Simulation summary

MgBe2Te3 [Cc] by PET-OMat-S+D3(BJ) (machine-learned potential) (remark: without LO-TO splitting) => highest Γ-point phonon frequency 478 cm⁻¹
SiSn [Fmmm], neutral H at an interstitial site ($\mathrm{H_{i}}$), 32-atom cell by DFT-r2SCAN => average DOS within approximately ±0.4 eV of the Fermi level 0.170 states/eV per atom
RbMoTeO6 [P312] by DFT-PBEsol => incompressibility 48 GPa
PtNb2Se6 [C2/m], sheet, 1 layer by r2SCAN+D3(BJ) => avg. NN distance r$_{NN}$ 2.526 Å, thickness t measured between outermost atomic centres 3.900 Å, length of lattice vector a 3.388 Å, length of lattice vector b 18.88 Å